Computed values

PBEsol gives PdCaN in #131 (lattice parameters set to CaNiN values) (remark: doubtful: two programs disagree under PBEsol) a Drude plasma energy ħω_p along the c axis of 0.975 eV and a c-axis resistivity–mean free path product of 311.1 10⁻¹⁶ Ω m².

PBEsol gives CoPtO₂ delafossite (remark: doubtful: two programs disagree under PBEsol) a Drude plasma energy ħω_p along the c axis of 0.133 eV and a c-axis resistivity–mean free path product of 14480 10⁻¹⁶ Ω m².

r²SCAN predicts that GaZnPdBa in #160 (remark: doubtful) has a Drude plasma energy ħω_p along the c axis of 2.188 eV and a c-axis resistivity–mean free path product of 54.92 10⁻¹⁶ Ω m².

r²SCAN gives BaRhIrAl2 in I-4m2 (remark: doubtful) a Drude plasma energy ħω_p along the c axis of 2.251 eV and a c-axis resistivity–mean free path product of 44.80 10⁻¹⁶ Ω m².